Crystal	Space group	System	Functional	Remark	Result
MnFeAu4Ag12	P-1	-	r²SCAN	doubtful: it includes the strain energy of another functional's geometry	alloy formation enthalpy from the C2/m parent compounds MnAu2Ag6 and FeAu2Ag6 -0.172 meV/atom
FeIr4Co3	I4/mmm	-	PBEsol+DMFT	-	max. long-lived d moment (PM state) 1.829 μB; maximum short-time (τ = 0) d-shell moment 2.398 μB
(11-20) hexagonal SnAgNb4C2 surface	P-6m2	t_film = 6.3 Å	r²SCAN+D3(BJ)	-	D(E) averaged from about 0.2 eV below to about 0.2 eV above E_F 0.616 states/eV per atom
stannite SnZnCu2Se4	-	Fe_Cu, site fraction 1/10	r²SCAN+rVV10	-	total magnetic moment per cell 3.088 μB; maximum site-projected spin moment 3.024 μB